{"compound": "a Si vacancy near the interface of HfO2/SiO2 on Si0.5Ge0.5(001) strained to Si", "system": "7.4 Å into the Si0.5Ge0.5 from interface 1, the upper (001) face of Si0.5Ge0.5 against SiO2, at a site bonded to 4 Si", "method": "HSE06", "remark": "one site in one model; shallow levels aren't counted; the defect moves or rebonds away from this site; its rebonding leaves an atom further out short of a bond", "stable charge state q at EF = EV (Si₀.₅Ge₀.₅) [e]": 1, "q(EF = E_CBM), Si₀.₅Ge₀.₅ [e]": -2}
{"compound": "reaction Ir(C2H4)2(acac)* → Ir(C2H4)2* + acac* on Ir(111) precovered with 23.0 B per nm²", "system": "1.61 nm² cell, acac: acetylacetonate", "method": "rev-vdW-DF2", "remark": "this method missed its lab check on clean surfaces' barriers; the layer has a lower arrangement that the search missed; the barrier may be too high, as the path starts above the reactants' lowest state; the search may have missed a lower arrangement of the layer; the saddle is mainly another motion than the bond's breaking; the clean surface's value is doubtful", "change in transition-state energy from the clean surface, with both energies relative to the gas [eV]": -0.03}
{"compound": "interphase-boundary diffusion of Ga along coincidence-matched Rh(111)/O-terminated α-quartz SiO₂(0001)", "system": "13:4 surface unit cells, twist angle 13.9°, in-plane strain in SiO₂ of -1.5% and -1.5%", "method": "r2SCAN", "remark": "this method missed its lab check; an idealized interface", "ΔE_sub of Ga relative to the most stable Ga state there [eV]": 0.10, "relative energy of the substitutional Ga–vacancy pair on Rh sites, referenced to the most stable Ga state there [eV]": 0.32, "relative stability of the Ga interstitial/interstitialcy (energy above the lowest-energy Ga state there) [eV]": 0.00}
{"compound": "the gas-phase ligand exchange PtCl2(CO)2 + Al(C2H5)3 → Pt(C2H5)Cl(CO)2 + Al(C2H5)2Cl", "method": "PBE0-D3(BJ)//ωB97X-D3(BJ)", "remark": "not checked against measurements", "Δ‡H at 298 K (singlet PES, referenced to separated reactants) [kJ/mol]": -14.1}
{"compound": "bare Ti(0001)", "system": "ordered monolayer of the phosphonic acid C8H19O3P (R-PO(OH)2 → RPO3H* + ½ H2, R = octyl), 4.49 molecules per nm², 1 per cell", "method": "r2SCAN+rVV10 on rev-vdW-DF2 geometries", "remark": "not checked against measurements; r2SCAN+rVV10's magnetism here may be an artefact; without spin, though the layer may be magnetic", "ΔE_rxn per molecule (vs uncoated surface + gas, negative if favourable) [eV]": -4.80}
{"compound": "ordered In₀.₂₅Al₀.₇₅P", "space_group": "P4̄3m", "system": "Sb_In center, alloy with ordered site occupancies", "method": "HSE06", "zero-phonon line energy E_ZPL for capture of a hole by the defect with charge +1 [eV]": 1.26, "E_rel (h⁺ capture at q = +1) [eV]": 0.25, "mean energy of the phonons coupled to hole capture by a centre of charge +1 [meV]": 42, "lower bound on the Huang–Rhys factor S for hole capture in charge state +1": 6.1, "classical nonradiative hole-trapping barrier (defect charge +1 before capture) [eV]": 0.99, "free-to-bound emission peak (radiative hole capture, initial q = +1) [eV]": 1.00}
{"compound": "amorphous In-Ga-Zn oxide (In:Ga:Zn = 3:2:1)", "system": "In atom (bonded to 5 O; to 6 O without the defect; 2.78 Å from the defect) at an O vacancy with one H 6.8 Å away (charge +1; as H on metal; the missing O was bonded to 2 In, 1 Ga and 1 Zn; the metals nearest to the vacant site are Zn at 1.9 Å, In at 1.9 Å, Ga at 2.3 Å, In at 2.5 Å and In at 3.4 Å)", "method": "HSE06 on r2SCAN geometries", "remark": "such values missed their lab check, which had only other elements; a learned potential made the glass; includes a lasting rearrangement of the glass", "¹¹⁵In quadrupole coupling C_Q (eQV_zz/h) [MHz]": 277}
{"compound": "gallium at the coincidence interface joining the (111) face of copper to the tantalum-terminated (0001) face of trigonal Ta₂N", "system": "on the most loosely packed Cu site, 0.72 nm²/solute, 13:9 matched surface cells, rotated 13.9°, Ta₂N strained by -1.2%/-1.2%", "method": "r2SCAN", "remark": "not checked against measurements; an idealized interface, with no sites tried inside the Ta2N", "dopant or impurity segregation energy, bulk Cu substitutional site as zero (negative if trapped) [eV]": -0.10}
{"compound": "bare (010) surface of NiSi (space group Pnma, b < a and b < c)", "system": "O atom (bonded to C and Ti, and to Si of the surface; one of 2 alike) of intact adsorbed Ti(OiPr)4, θ = 0.44 nm⁻²", "method": "r2SCAN+rVV10", "remark": "the thin slab distorts; the surface is metastable, as it has a lower form; partly dissociated, with a bond stretched by over 18%", "O–C bond length [Å]": 1.47, "O–Ti bond length [Å]": 2.19, "length of the O-Si bond to the substrate [Å]": 1.76, "z coordinate relative to the highest non-hydrogen atom of the slab without adsorbate [Å]": 1.6}
{"compound": "reaction Rh(CH2CHCHCH2)(Cp)* + O* → Rh(Cp)* + CH2CHCHCH2O* on Rh(211)", "method": "harmonic transition-state theory on RPBE//rev-vdW-DF2", "remark": "an adsorbate's ring lies on the surface, and has nearly left its metal; the path may rise further; a much lower path may exist; only an estimate, as no saddle converged", "log10 kb (s⁻¹ per site, unit coverages) at 300 °C": -7.1}
{"compound": "amorphous GaZnO_x (Ga/Zn = 1/1)", "system": "Zn atom (bonded to 4 O; 3.75 Å from the defect) at an O vacancy holding one H (charge -1; as H on metal; the missing O was bonded to 1 Ga and 3 Zn; nearest metals Zn at 1.7 Å, Ga at 1.7 Å, Zn at 1.8 Å, Zn at 2.1 Å and Zn at 3.7 Å)", "method": "LAK on r2SCAN geometries", "remark": "such values missed their lab check; a learned potential made the glass; it may ionize in a larger cell; metals trap two of the electrons", "C_Q (e²qQ/h) of ⁶⁷Zn [MHz]": 33.6}
{"compound": "monoclinic HfO2", "space_group": "P21/c", "system": "Si on Hf's site next to W on Hf's site, charge -2, spin 1, about C1 symmetry, nucleus: O with 1 Si at 1.67 Å, 1 Hf at 2.15 Å and 1 W at 2.15 Å, 2.15 Å from the atom with the most spin", "method": "HSE06", "remark": "may be spin-contaminated", "atomic p spin population ρp (PAW sphere) [electrons]": -0.038}
{"compound": "Al(CH₃)₂Cl adsorbed on the (110) face of RhAl terminated by both aluminum and rhodium and already bearing 15.8 rhodium adatoms per square nanometer", "system": "supercell area of 1.01 nm²", "method": "rev-vdW-DF2", "remark": "an adsorbed state may be short-lived; it may split as it lands", "nearest-neighbour Al_ads–Rh_surf distance [Å]": 2.44, "nearest-neighbour C_ads–Rh_surf distance [Å]": 2.12, "nearest-neighbour Cl_ads–Rh_surf distance [Å]": 2.50, "r_max(Al–C), adsorbate-internal bonds [Å]": 2.42, "Al–Cl bond length in the adsorbate [Å]": 2.48}
{"compound": "H₂O on Ru(101̄5) precovered with C6H10 (2,3-dimethylbutadiene) at 1.2 per nm²", "system": "1.69 nm² cell, dmbd: 2,3-dimethylbutadiene", "method": "r2SCAN+rVV10//rev-vdW-DF2", "remark": "the same calculation in rev-vdW-DF2 missed its lab check on clean surfaces; the clean surface's cell may differ in width", "adsorption energy penalty vs. the clean surface (positive = weaker binding) [eV]": 0.04}
{"compound": "silicon (100)-(2×1) with a single chlorine on each dimer atom", "system": "etch step Cl(g) → Cl (on its neighbour Si), with none of the surface's bonds parted (the first reaction of Cl• near the C-Si back bond of (*Si)2(*SiCl)CCl; C in place of the reacting Si atom), 1.18 nm² supercell", "method": "r2SCAN+rVV10", "remark": "a structure isn't fully relaxed; its electronic state is in doubt; without the halogen atom's spin-orbit coupling", "zero-point energy correction to the reaction energy, from separated reactants to product [eV]": 0.01}
{"compound": "c-boron nitride", "system": "Si_B center, spin-1/2 defect with charge 0 in a roughly C_3v configuration", "method": "DD-PBE0 on HSE06 geometries", "remark": "this charge is never the stable one; the cell is far too small for this state", "total boron spin population [electrons]": 0.69, "total nitrogen spin population [electrons]": 0.26, "total silicon spin population [electrons]": 0.04}
{"compound": "O_i defect in amorphous In-Ga-Zn oxide, cation ratio In:Ga:Zn = 2:1:2", "system": "at a site where it rests at charge 0 as a peroxide ion, with O bonded to Zn at 1.99 Å, Zn at 2.05 Å, and O bonded to Ga at 2.10 Å, In at 2.24 Å, Zn at 2.25 Å", "method": "HSE06", "remark": "a learned potential made the glass; not checked against measurements, and a related check on crystals missed; a single hole may be bound too weakly; one site in one model", "trap depth Ec − Et (−/2−) [eV]": 1.52, "trap level Et − Ev (−/2−) [eV]": 0.72}
{"compound": "5 TiI₄ (g) + 32 SiHCl₃ (g) → Ti₅Si₃ (s) + 9 SiCl₄ (g) + 20 SiCl₃I (g) + 16 H₂ (g)", "method": "ωB97M-V with measured sublimation enthalpies and rev-vdW-DF2's formation energy of the solid", "remark": "this method missed its lab check", "ΔH_298K for the reaction [eV]": -2.05}
{"compound": "reactant complex of the gas-phase protolysis Al(CH3CH(CH3)O)(CH3)2 + CH3SH → Al(CH3CH(CH3)O)(CH3S)(CH3) + CH4", "system": "S = 0", "method": "ωB97M-V//ωB97X-D3(BJ)", "remark": "not checked against measurements", "enthalpy change from the free reactants at 298 K [kJ/mol]": -54.4}
{"compound": "amorphous InGaO_x (In/Ga = 2/1)", "system": "O atom (of a hydroxyl; neighbours In at 2.15 Å (which has 6 O), In at 2.16 Å (6 O); H at 0.969 Å; 0.97 Å from the defect) at interstitial H (charge +1; as a hydroxyl; nearest metals In at 2.5 Å, In at 2.6 Å, In at 2.8 Å, Ga at 2.9 Å and In at 3.0 Å)", "method": "r2SCAN", "remark": "such values missed their lab check; a learned potential made the glass; includes a lasting rearrangement of the glass", "¹⁷O quadrupolar coupling constant C_Q [MHz]": -6.78, "quadrupolar asymmetry parameter ηQ": 0.52}
{"compound": "adsorbate-free AlN(101̄0)", "system": "ordered monolayer of the amine C6H7N (R-NH2 → RNH2*, R = phenyl), molecules packed at 3.24 per nm², 1 to a cell", "method": "rev-vdW-DF2", "remark": "this kind of calculation missed its lab check; such tilts were far too large; protons moved, so the layer isn't quite the equation's product", "angle between the chain axis and the surface normal [degrees]": 59}
{"compound": "3C-SiC(001)-2×1, otherwise covered with H", "system": "reaction C2H2(g) → C2H2* (addition to dangling bonds; one C atom bonds to the bare site) at a bare Si atom, H* on an Si next to the site, 1.52 nm² cell", "method": "r2SCAN+rVV10", "ZPE(TS) − ZPE(adsorbed state) [eV]": -0.02, "ZPE(TS) − ZPE(separated reactants) [eV]": 0.00, "zero-point vibrational contribution to ΔE_ads in the pre-reaction state [eV]": 0.02, "zero-point energy correction to the reaction energy from the separated reactants to the product [eV]": 0.06}
{"compound": "monoclinic gallium oxide", "system": "Mg_Ga-C_O complex, charge 0, spin 1/2, on the O site with 3 Ga at a mean 1.91 Å and the Ga site with 6 O at a mean 2.00 Å, about C1 symmetry, nucleus: O with 3 Ga at 1.82 to 2.00 Å, 2.74 Å from the atom with the most spin", "method": "PBEsol on HSE06 geometries", "isotropic part of the ¹⁷O hyperfine tensor [MHz]": -22.1, "anisotropic part b of the ¹⁷O hyperfine interaction (A∥ = a_iso + 2b) [MHz]": -4.82, "¹⁷O CQ [MHz]": 4.64, "∫(ρ↑ − ρ↓) dV over the atom's Voronoi cell [electrons]": 0.032}
{"compound": "rutile tin dioxide", "system": "Zn_Sn-N_O complex, charge -2, spin 1/2, about C2v symmetry, nucleus: Sn with 5 O at 2.07 to 2.10 Å and 1 N at 2.08 Å, 2.08 Å from the atom with the most spin, mean of 2 alike", "method": "r2SCAN on HSE06 geometries", "∫(ρ↑ − ρ↓) dV over the atom's Voronoi cell [electrons]": -0.005}